Relaxed structures from a DFT study of As on Al's site at the As core of the 90° Shockley partial in AlAs (F-43m)

They can include metastable forms and reference structures, such as a clean host or a free molecule. Learned potentials proposed many of the starting structures, and made any amorphous part.

The defect in the dipole's cell (Al287As289, charge -1, net moment 1 μB), relaxed in r2SCAN:
576
Lattice="19.6482 -19.728 0.0167 22.0094 19.728 -0.0284 0 0 16.0645" pbc="T T T"
As 10.983 -10.302 0.007
As 20.344 -6.997 0.006
As 27.256 -6.97 0.006
Al 22.665 -6.162 0.005
Al 29.568 -6.163 0.021
Al 8.619 -6.128 0.009
As 36.316 -3.838 0.01
As 8.528 -3.67 0.011
As 22.793 -3.701 0.007
As 29.682 -3.693 0.035
Al 3.825 -2.859 0.001
Al 18.215 -2.881 0.002
Al 25.112 -2.861 0.006
As 18.575 -0.437 -0.004
As 25.413 -0.406 -0.003
Al 1.111 0.416 0.003
Al 7.937 0.407 0.032
As 35.419 2.759 -0.004
As 21.181 2.868 -0.001
As 28.13 2.884 0.012
Al 16.682 3.749 0
Al 23.504 3.715 0.004
As 30.618 6.105 0.018
As 16.752 6.19 0.005
As 23.626 6.173 -0.001
Al 32.967 6.925 -0.012
Al 19.049 6.991 0
Al 25.951 7.001 0.005
As 12.154 9.431 -0.015
As 19.073 9.44 0.002
As 25.997 9.462 -0.005
Al 14.461 10.214 0.022
Al 21.37 10.279 -0.008
Al 28.325 10.284 0.002
As 21.334 12.737 -0.015
As 28.305 12.749 -0.015
Al 16.739 13.457 0.001
Al 23.638 13.57 -0.02
As 3.45 -0.413 0.064
Al 30.516 3.621 0.098
As 14.444 12.654 0.062
Al 32.005 -2.891 0.222
Al 13.975 0.612 0.253
As 32.656 -0.493 0.606
Al 11.65 0.607 1.36
Al 12.199 -6.071 1.946
As 12.266 -3.584 1.855
As 34.846 -0.659 1.89
As 28.838 -0.447 1.95
As 10.961 2.933 1.919
As 16.958 -16.86 1.993
Al 19.272 -16.024 2.004
As 19.164 -13.565 2.006
As 26.063 -13.517 1.988
Al 14.463 -12.782 2.01
Al 21.477 -12.739 2.008
As 14.472 -10.296 2.006
As 21.452 -10.278 2.008
As 28.34 -10.264 1.996
Al 16.809 -9.461 2.012
Al 30.656 -9.507 2.006
Al 9.831 -9.414 2.02
Al 23.761 -9.443 2.01
As 30.655 -7.073 2.011
As 16.859 -6.99 2.018
As 23.8 -6.986 2.011
As 9.848 -6.918 2.013
Al 19.198 -6.169 2.016
Al 26.112 -6.171 2.009
As 5.043 -3.665 2.017
As 19.332 -3.706 2.024
As 26.214 -3.711 2.006
Al 35.202 -3.065 2.04
Al 21.671 -2.867 2.016
Al 28.522 -2.902 2.012
Al 14.708 -2.826 1.986
As 21.97 -0.414 2.021
Al 4.654 0.429 2.047
Al 17.544 0.398 2.037
Al 24.297 0.44 2.003
Al 39.333 0.414 1.952
As 4.224 2.874 1.992
As 17.759 2.859 2.009
As 24.651 2.888 2.017
Al 34.16 3.55 1.999
Al 20.059 3.695 2.014
Al 27.006 3.713 2.039
Al 6.486 3.762 1.958
Al 13.227 3.795 1.97
As 34.136 6.057 1.991
As 13.289 6.231 2.003
As 20.175 6.153 2.009
As 27.118 6.176 2.017
Al 8.712 7.023 1.955
Al 15.6 6.98 2.012
Al 22.48 6.999 2.009
Al 29.472 6.962 2.039
As 15.616 9.421 2.025
As 29.512 9.449 2.008
As 22.524 9.46 2.002
Al 17.915 10.234 2.012
Al 24.838 10.297 2.002
As 17.888 12.68 2.015
As 24.818 12.76 1.992
Al 20.169 13.541 1.995
Al 27.139 13.6 1.994
As 20.063 15.998 1.98
Al 22.342 16.848 1.974
As 22.008 19.302 1.972
Al 32.951 -6.296 2.105
Al 7.369 -2.789 2.052
As 15.268 -0.429 2.065
As 31.726 2.764 2.103
As 32.929 -3.867 2.233
As 7.034 -0.339 2.173
Al 31.151 0.335 2.35
As 11.793 -0.391 3.674
Al 11.209 -2.765 3.924
As 38.197 -0.432 3.938
Al 27.725 0.418 3.924
Al 35.837 0.4 3.891
Al 9.859 3.79 3.948
As 20.435 -16.852 4.012
Al 22.737 -16.023 4.019
As 15.675 -13.573 4.012
As 22.626 -13.565 4.016
Al 18.001 -12.745 4.015
Al 24.925 -12.737 4.012
As 10.992 -10.283 4.024
As 17.983 -10.282 4.016
As 24.888 -10.284 4.015
Al 20.305 -9.457 4.017
Al 27.192 -9.483 4.009
Al 13.318 -9.411 4.006
As 20.353 -6.996 4.018
As 27.197 -7.044 4.018
As 13.343 -6.919 3.988
Al 29.513 -6.32 4.02
Al 22.671 -6.16 4.018
Al 15.704 -6.131 4.025
Al 8.693 -6.01 4.024
As 29.51 -3.902 4.004
As 15.807 -3.664 4.038
As 22.802 -3.701 4.018
As 8.724 -3.493 4.031
Al 3.808 -2.867 4.016
Al 18.191 -2.861 4.031
Al 25.122 -2.869 4.013
As 3.457 -0.416 4.008
As 25.41 -0.413 4.001
Al 1.135 0.423 3.989
Al 14.088 0.387 4.039
As 35.451 2.843 3.985
As 14.313 2.861 3.965
As 21.189 2.871 4.024
As 28.195 2.852 4.036
As 7.558 3.019 3.994
Al 16.612 3.677 4.007
Al 23.51 3.72 4.023
Al 37.786 3.691 3.972
As 16.717 6.135 4.017
As 9.853 6.237 3.959
As 23.637 6.183 4.016
Al 12.151 7.022 4.006
Al 19.021 6.959 4.014
Al 25.963 7.021 4.018
Al 32.985 6.95 4.003
As 19.061 9.412 4.014
As 12.15 9.459 4.015
As 26.02 9.489 4.008
Al 14.469 10.204 4.039
Al 21.357 10.265 4.009
Al 28.354 10.328 4.007
As 21.33 12.724 4.001
As 28.367 12.814 3.996
Al 16.744 13.472 4.031
Al 23.631 13.563 3.997
As 23.517 16.019 3.984
Al 18.915 16.84 3.985
As 36.332 -3.811 4.055
As 18.56 -0.418 4.096
Al 20.893 0.418 4.059
Al 30.613 3.615 4.109
As 30.64 6.105 4.061
As 14.462 12.636 4.072
Al 31.737 -3.042 4.223
Al 8.051 0.621 4.266
As 31.219 -0.625 4.721
Al 10.369 0.608 5.379
As 28.926 -0.598 5.801
As 34.874 -0.49 5.903
Al 39.349 0.419 5.942
As 10.972 2.943 5.936
As 16.957 -16.857 6.015
Al 19.275 -16.027 6.023
As 19.165 -13.566 6.027
As 26.059 -13.517 6.036
Al 14.512 -12.73 6.021
Al 21.479 -12.743 6.027
As 14.495 -10.257 6.012
As 21.449 -10.282 6.028
As 28.341 -10.267 6.02
Al 23.756 -9.451 6.022
Al 30.651 -9.491 6.044
Al 9.832 -9.405 6.03
Al 16.831 -9.444 6.023
As 16.879 -6.982 6.02
As 23.788 -6.997 6.028
As 9.848 -6.912 6.031
Al 19.215 -6.163 6.027
Al 26.1 -6.199 6.029
Al 12.197 -6.066 6.017
As 5.021 -3.694 6.016
As 19.355 -3.706 6.027
As 26.183 -3.747 6.03
As 12.256 -3.578 6.019
Al 28.497 -3.016 6.006
Al 35.157 -2.958 6.018
Al 21.696 -2.866 6.032
Al 7.335 -2.806 6.023
As 22.048 -0.419 6.042
Al 24.371 0.44 6.029
As 4.211 2.88 6.02
As 17.728 2.858 6.024
As 24.667 2.893 6.026
Al 13.259 3.73 5.981
Al 20.041 3.688 6.022
Al 27.019 3.713 6.016
Al 34.279 3.686 6.025
Al 6.483 3.761 6.028
As 20.165 6.148 6.023
As 13.283 6.184 6.003
As 27.123 6.179 6.022
As 34.196 6.155 6.01
Al 8.713 7.015 5.98
Al 15.59 6.962 6.026
Al 22.472 6.994 6.019
Al 29.468 6.995 6.037
As 15.614 9.405 6.042
As 22.519 9.454 6.016
As 29.509 9.473 6.019
Al 17.916 10.217 6.023
Al 24.833 10.29 6.012
As 17.901 12.662 6.021
As 24.809 12.748 6.004
Al 20.176 13.544 6.009
Al 27.129 13.579 5.999
As 20.074 16.005 5.992
Al 22.354 16.856 5.994
As 22.045 19.315 5.977
As 30.651 -7.052 6.053
Al 32.961 -6.304 6.09
Al 14.668 -2.8 6.065
As 6.759 -0.407 6.097
Al 4.486 0.419 6.056
Al 17.364 0.411 6.086
As 31.944 2.827 6.124
As 32.935 -3.868 6.156
As 14.981 -0.353 6.191
Al 32.645 0.441 6.385
As 10.227 -0.405 7.677
Al 10.846 -2.785 7.933
Al 35.988 0.385 7.877
As 20.429 -16.852 8.038
Al 22.728 -16.019 8.042
As 15.678 -13.564 8.034
As 22.631 -13.556 8.038
Al 18.005 -12.738 8.037
Al 24.92 -12.692 8.031
As 10.993 -10.268 8.044
As 17.983 -10.273 8.037
As 24.902 -10.241 8.034
Al 13.33 -9.432 8.026
Al 20.308 -9.449 8.038
Al 27.214 -9.44 8.028
As 13.375 -6.958 8.005
As 20.356 -6.986 8.041
As 27.243 -6.986 8.04
Al 15.727 -6.153 8.031
Al 22.678 -6.154 8.041
Al 8.62 -6.125 8.043
As 36.319 -3.822 7.994
As 8.528 -3.668 8.046
As 15.862 -3.696 8.029
As 22.821 -3.691 8.043
Al 3.832 -2.858 8.037
Al 18.224 -2.875 8.039
Al 25.151 -2.853 8.04
As 18.584 -0.432 8.032
As 25.591 -0.407 7.979
As 38.295 -0.443 7.966
Al 1.127 0.421 8.046
Al 20.904 0.417 8.026
Al 27.987 0.428 7.952
As 35.47 2.821 8.025
As 7.622 2.884 8.008
As 21.181 2.871 8.029
As 28.235 2.877 7.997
As 14.393 3.014 8.016
Al 23.504 3.718 8.023
Al 37.794 3.698 8.009
Al 9.876 3.774 7.951
Al 16.677 3.753 8.034
As 30.645 6.135 8.037
As 9.849 6.22 7.985
As 16.749 6.193 8.039
As 23.626 6.177 8.027
Al 12.154 6.994 8.014
Al 19.047 6.99 8.033
Al 25.951 7.006 8.022
Al 32.989 6.969 8.019
As 12.151 9.436 8.029
As 19.076 9.437 8.033
As 25.997 9.467 8.022
Al 14.464 10.203 8.05
Al 21.37 10.28 8.025
Al 28.325 10.293 8.026
As 21.34 12.737 8.019
As 28.305 12.756 8.016
Al 16.741 13.461 8.015
Al 23.642 13.571 8.015
As 23.535 16.028 8.004
Al 18.914 16.821 7.997
Al 29.555 -6.196 8.059
As 29.624 -3.729 8.058
As 3.46 -0.411 8.102
Al 7.936 0.408 8.066
Al 30.63 3.654 8.069
As 14.451 12.643 8.08
Al 31.955 -3.03 8.218
Al 13.97 0.614 8.288
As 32.528 -0.623 8.639
Al 11.646 0.608 9.395
As 34.808 -0.655 9.747
As 12.266 -3.582 9.889
As 16.965 -16.856 10.042
Al 19.279 -16.019 10.048
As 19.168 -13.561 10.046
As 26.064 -13.513 10.023
Al 14.473 -12.772 10.043
Al 21.482 -12.734 10.046
As 14.478 -10.287 10.04
As 21.459 -10.273 10.045
As 28.339 -10.257 10.035
Al 16.815 -9.455 10.046
Al 23.768 -9.435 10.046
As 23.813 -6.976 10.048
As 9.849 -6.912 10.05
Al 19.207 -6.163 10.05
Al 26.126 -6.155 10.048
Al 12.2 -6.067 9.982
Al 35.191 -3.084 10.013
Al 21.693 -2.861 10.047
Al 14.709 -2.824 10.019
As 22.034 -0.41 10.03
As 28.934 -0.427 10.029
Al 24.388 0.43 9.986
Al 39.34 0.42 9.994
As 4.225 2.876 10.029
As 10.959 2.934 9.953
As 17.758 2.862 10.04
As 24.668 2.885 10.018
Al 34.181 3.575 10.032
Al 20.059 3.698 10.042
Al 27.019 3.71 10.001
Al 6.487 3.765 9.994
Al 13.225 3.796 10.004
As 34.146 6.075 10.021
As 13.289 6.232 10.038
As 20.175 6.156 10.041
As 27.123 6.175 10.022
Al 8.712 7.028 9.993
Al 15.6 6.982 10.047
Al 22.48 7 10.037
Al 29.469 6.986 10.042
As 22.524 9.461 10.035
As 29.51 9.466 10.033
Al 17.915 10.232 10.039
Al 24.839 10.297 10.032
As 17.889 12.679 10.03
As 24.819 12.759 10.027
Al 20.17 13.54 10.025
Al 27.139 13.599 10.029
As 20.063 15.996 10.008
Al 22.343 16.848 10.007
As 22.012 19.303 10.009
Al 30.651 -9.493 10.051
Al 9.833 -9.407 10.058
As 30.648 -7.053 10.066
As 16.866 -6.984 10.053
Al 32.962 -6.333 10.129
As 5.045 -3.665 10.054
As 19.349 -3.7 10.057
As 26.249 -3.693 10.051
Al 28.564 -2.882 10.073
Al 7.369 -2.788 10.088
As 15.268 -0.427 10.096
Al 4.657 0.43 10.086
Al 17.542 0.401 10.067
As 31.741 2.835 10.119
As 15.614 9.424 10.061
As 32.943 -3.915 10.23
As 7.036 -0.339 10.209
Al 31.226 0.433 10.388
As 11.792 -0.391 11.707
As 38.144 -0.444 11.935
Al 35.734 0.324 11.918
As 15.653 -13.601 12.048
Al 24.933 -12.72 12.047
Al 13.313 -9.421 12.043
Al 27.21 -9.443 12.047
As 13.342 -6.927 12.023
As 36.323 -3.826 12.041
Al 11.208 -2.764 11.958
As 3.453 -0.417 12.045
As 25.438 -0.402 12.029
Al 1.13 0.422 12.028
Al 27.743 0.473 11.958
As 35.412 2.775 12.016
As 14.316 2.861 11.996
As 21.196 2.869 12.045
As 28.136 2.902 12.038
As 7.56 3.02 12.028
Al 16.614 3.68 12.039
Al 23.52 3.713 12.035
Al 37.756 3.659 12.017
Al 9.86 3.792 11.982
As 9.854 6.239 11.993
As 23.641 6.177 12.039
Al 32.976 6.931 12.038
Al 12.152 7.024 12.04
Al 19.022 6.962 12.047
Al 25.966 7.013 12.035
As 19.059 9.417 12.046
As 26.021 9.483 12.036
Al 21.357 10.265 12.042
Al 28.353 10.326 12.04
As 21.326 12.724 12.035
As 28.366 12.812 12.031
Al 16.743 13.462 12.043
Al 23.628 13.56 12.031
As 23.512 16.017 12.019
Al 18.902 16.835 12.006
As 20.441 -16.85 12.052
Al 22.742 -16.016 12.056
As 22.634 -13.556 12.052
Al 17.985 -12.759 12.053
As 10.99 -10.298 12.061
As 17.976 -10.293 12.05
As 24.906 -10.261 12.051
Al 20.302 -9.46 12.052
As 20.357 -6.997 12.052
As 27.235 -6.989 12.059
Al 22.677 -6.155 12.054
Al 29.547 -6.211 12.076
Al 15.701 -6.135 12.058
Al 8.692 -6.011 12.06
As 29.61 -3.757 12.085
As 15.808 -3.667 12.068
As 22.82 -3.695 12.054
As 8.723 -3.494 12.067
Al 3.804 -2.868 12.051
Al 18.192 -2.862 12.057
Al 25.145 -2.858 12.056
As 18.572 -0.419 12.114
Al 14.088 0.387 12.07
Al 20.91 0.416 12.061
Al 30.511 3.679 12.075
As 16.719 6.138 12.051
As 30.615 6.146 12.073
As 12.15 9.461 12.05
Al 14.468 10.207 12.077
As 14.458 12.638 12.117
Al 31.894 -2.952 12.235
Al 8.052 0.622 12.301
As 32.312 -0.507 12.377
Al 10.37 0.608 13.413
As 16.943 -16.872 14.048
As 14.464 -10.315 14.044
Al 12.195 -6.072 14.05
As 5.019 -3.698 14.049
As 34.906 -0.614 13.964
As 28.757 -0.396 13.997
Al 24.335 0.443 14.044
Al 39.296 0.398 13.967
As 10.975 2.943 13.968
Al 13.262 3.729 14.013
Al 20.05 3.685 14.05
As 34.115 6.009 14.042
As 13.286 6.181 14.033
Al 8.715 7.023 14.012
Al 22.479 6.988 14.049
As 22.52 9.449 14.048
Al 24.835 10.282 14.044
As 24.808 12.742 14.036
Al 20.167 13.546 14.041
Al 27.127 13.575 14.034
As 20.055 16.006 14.023
Al 22.337 16.856 14.024
As 22.011 19.313 14.002
Al 19.263 -16.034 14.056
As 19.159 -13.572 14.059
As 26.063 -13.512 14.068
Al 14.449 -12.807 14.054
Al 21.476 -12.741 14.06
As 21.454 -10.278 14.06
As 28.343 -10.257 14.052
Al 16.804 -9.476 14.055
Al 30.651 -9.478 14.073
Al 9.83 -9.416 14.065
Al 23.764 -9.436 14.055
As 16.864 -7.006 14.051
As 23.809 -6.976 14.063
As 30.654 -7.038 14.085
As 9.847 -6.92 14.064
Al 32.958 -6.279 14.138
Al 19.202 -6.177 14.057
Al 26.122 -6.152 14.067
As 19.344 -3.717 14.054
As 26.24 -3.689 14.075
As 12.255 -3.583 14.051
Al 35.2 -3.023 14.056
Al 21.683 -2.873 14.056
Al 28.561 -2.889 14.091
Al 7.332 -2.807 14.056
Al 14.668 -2.802 14.095
As 6.757 -0.408 14.13
As 22.023 -0.423 14.059
Al 4.485 0.418 14.089
Al 17.372 0.409 14.107
As 31.65 2.763 14.109
As 4.216 2.881 14.053
As 17.735 2.856 14.052
As 24.647 2.892 14.055
Al 34.168 3.481 14.053
Al 26.987 3.728 14.059
Al 6.486 3.765 14.06
As 20.169 6.147 14.053
As 27.111 6.187 14.056
Al 15.592 6.965 14.061
Al 29.455 6.991 14.079
As 15.613 9.41 14.08
As 29.505 9.469 14.056
Al 17.914 10.225 14.056
As 17.89 12.671 14.053
As 32.944 -3.852 14.225
As 14.986 -0.355 14.219
As 31.158 0.271 14.36
As 10.228 -0.406 15.709
As 13.368 -6.975 16.034
Al 10.846 -2.787 15.964
As 38.255 -0.448 15.999
Al 35.896 0.312 15.989
As 7.625 2.883 16.039
As 14.397 3.012 16.048
Al 37.747 3.664 16.031
Al 9.878 3.774 15.982
As 9.85 6.218 16.013
Al 12.157 6.991 16.041
As 23.527 16.027 16.031
Al 18.902 16.823 16.037
As 20.429 -16.855 16.064
Al 22.727 -16.02 16.07
As 15.652 -13.595 16.063
As 22.632 -13.556 16.067
Al 17.983 -12.755 16.065
Al 24.922 -12.688 16.061
As 17.97 -10.289 16.067
As 24.907 -10.236 16.064
Al 13.317 -9.454 16.054
Al 20.296 -9.46 16.067
Al 27.218 -9.428 16.058
Al 15.718 -6.164 16.061
As 15.855 -3.705 16.059
Al 20.891 0.416 16.054
Al 27.73 0.452 16.052
